Q: What does PBEsol give for the band of the O-C stretch of CH3 bonded to O (mixed with the bend of OH bonded to Si; skeletal bend at Si bonded to C and three O; 2 modes per cell) at the reacting site after the step O-H* + Si(nPr)(OMe)3 → O-Si(nPr)(OMe)2* + MeOH on a-SiO2 (4.1 OH/nm²) (cell area 1.5 nm²) (remark: one small patch, and a learned potential made the glass; the product may have lower forms)?
A: The mean length of the stretching bonds is 1.435 Å.

Q: What does r2SCAN+rVV10 give for the band of the Si-H stretch of SiH bonded to two Cl and Si (one mode per cell) at the reacting site after the step SiHCl3(g) → SiHCl2* + Cl* (at two bonded surface atoms (bare Si and bare Si)) on otherwise H-passivated (110) surface of Si (cell area 1.3 nm²) (remark: the product may have lower forms)?
A: The mean length of the stretching bonds is 1.473 Å and the Cartesian force constant between the bond's two atoms (along the bond) is 17.7 eV/Å².